Computed values

[transition-state theory on optB88-vdW//r2SCAN+rVV10] bare (110) face of molybdenum, MoCl5 adsorbed on a full inhibitor layer of N,N-dimethylaniline (bound by PhNMe2 → C8H10N* + ½ H2; 2.0 per nm²), less one molecule per cell,, 1.54 nm² cell (remark: not checked against measurements; with estimated vibrations): Arrhenius activation energy of molecular desorption (400 °C) = 6.00 eV, log10 of the rate constant of molecular desorption in s⁻¹ (250 °C) = -39.8, log10 of the rate constant of molecular desorption in s⁻¹ (400 °C) = -26.9, log10 of the rate constant of molecular desorption in s⁻¹ (550 °C) = -18.7
[HSE06 on r2SCAN+rVV10 geometries] tetragonal P42/nmc HfO2 with Gd substituting 6.25% of the cation sites and charge-compensating vacancies on 1.56% of the O sites, stress-free, one quasi-random Hf30Gd2O63 cell (remark: not checked against measurements; 4f levels left out): calculated band gap (counting any defect levels) = 6.1 eV
[HSE06 on r2SCAN geometries] Ga2O3 in the amorphous phase, O atom (bonded to 4 Ga; 3.92 Å from the defect) at an O vacancy holding one H (charge +1; as H on metal; the missing O was bonded to 4 Ga; nearest metals Ga at 1.8 Å, Ga at 2.1 Å, Ga at 2.2 Å, Ga at 2.3 Å and Ga at 3.4 Å) (remark: such values missed their lab check; a learned potential made the glass; the sign means little, as η is near 1): quadrupole coupling C_Q of ¹⁷O = -2.21 MHz
[RPBE//r2SCAN+rVV10] TiN (100), bare, reaction InMe3 → C3H8In* + H* (by C-H scission, with the H going to the surface's N; InMe3 = trimethylindium), 1.16 nm² cell (remark: r2SCAN+rVV10 missed its lab check on barriers): activation barrier (from the adsorbed state) = 1.37 eV, transition-state energy (relative to the separated reactants) = 1.54 eV
[RPBE on r2SCAN geometries] excess Ir atom in non-crystalline Pd80Si20, relaxed from the largest voids, mean over sites (remark: not checked against measurements; a learned potential made the glass; some hops end in hardly any well): solution energy at the easiest hop's saddle (against bulk Ir) = 1.95 eV
[HSE] β-trisilicon tetranitride (space group #176), silicon–nitrogen divacancy (V(Si)–V(N)), in its lowest form at each charge (remark: not checked against measurements): change in formation energy at a hydrostatic volume change of -1.5% (charge -1, Fermi level at the valence band top) = -204 meV, change in formation energy at a hydrostatic volume change of +1.5% (charge -1, Fermi level at the valence band top) = 170 meV, change in formation energy at -2% biaxial strain in the (001) plane (charge -1, Fermi level at the valence band top) = -683 meV, change in formation energy at +2% biaxial strain in the (001) plane (charge -1, Fermi level at the valence band top) = 411 meV, change in formation energy at -1% strain under uniaxial stress along [100] in the most favourable orientation (charge -1, Fermi level at the valence band top) = -185 meV, change in formation energy at +1% strain under uniaxial stress along [100] in the most favourable orientation (charge -1, Fermi level at the valence band top) = -5 meV
[r²SCAN] N on O's site in amorphous InGaZnO4 of low density (5.53 g/cm³), at an O site originally bonded to Zn at 1.98 Å, In at 2.15 Å, In at 2.40 Å, In at 2.40 Å, Fermi level at the conduction band minimum, against ½N2 and ½O2 (remark: a learned potential made the glass; not checked against measurements, and a related check on crystals missed; a single hole may be bound too weakly; one site in one model): formation energy (charge 0) = 4.55 eV
[CCSD(T)//ωB97X-D3(BJ)] gaseous SbFCl2, name: dichlorofluoroantimony (remark: not checked against measurements): vertical ionization energy = 11.01 eV, adiabatic ionization energy = 10.70 eV, vertical electron affinity = 0.32 eV, adiabatic electron affinity = 1.66 eV, anion vertical detachment energy = 3.48 eV
[LC-ωPBE-D3(BJ)/SMD//B3LYP-D4 with no outer waters] C2H3N3 binding to [Cu(H2O)6]²⁺ in water (giving [Cu(C2H3N3)(H2O)5]²⁺ + H2O), ligand, in any protonation state: 1,2,4-triazole (remark: the same calculation in ωB97M-V/SMD missed its lab check; the method's mean absolute error on like measurements is 8.8 log units): log10 of the binding constant at 25 °C = 5.1
[r2SCAN+rVV10] wurtzite GaN with Li on 4.17% of the cation sites and Zr on 8.33% of the cation sites, stress-free, one quasi-random Ga42Zr4Li2N48 cell (remark: not checked against measurements): static permittivity perpendicular to c (at fixed strain) = 10.25, static permittivity along c (at fixed strain) = 11.89
[HSE06 on r2SCAN geometries] amorphous mixed oxide of indium, gallium and zinc in the atomic proportions 2:2:1, O atom (bonded to 2 In, 1 Ga and 1 Zn; 2.77 Å from the defect) at interstitial H (charge -1; as H on metal; nearest metals In at 1.7 Å, Ga at 2.5 Å, Ga at 2.6 Å, Zn at 3.2 Å and Ga at 3.3 Å) (remark: such values missed their lab check; a learned potential made the glass; usually not the lowest form at this charge; includes a lasting rearrangement of the glass): quadrupole coupling C_Q of ¹⁷O = 6.53 MHz
[RPBE] a 3-atom Ta cluster on Co(0001), lowest form found, unreacted with the surface (remark: the same calculation in r2SCAN+rVV10 missed its lab check): binding energy per atom against isolated adatoms (positive if bound) = 0.22 eV, energy to detach one atom as an isolated adatom = 0.65 eV, energy per atom relative to the bulk metal = 1.25 eV, binding energy per atom against free atoms (positive if bound) = 6.23 eV